Simulation summary

Q: What does r2SCAN+SOC give for Al_Si in Co₃Si₂ (P3̄m1) (1 in 12)?
A: The density of states within about 0.4 eV of the Fermi level is 0.480 states/eV per atom.